{"formula": "4H-SiC", "sg": "P6₃mc", "case": "B–Si complex (B_C–Si_C), 4H polytype, charge +1, on the C site with 4 Si at 1.89 Å, atom: B with 4 Si at 1.92 to 2.12 Å, part of the defect", "xc": "HSE06 ΔSCF on r2SCAN geometries", "remark": "such values missed their lab check, which had only other elements; less sure, as charge may have moved towards the hole", "core-level B 1s binding-energy shift (relative to B on Si's site at charge -1) [eV]": -1.33}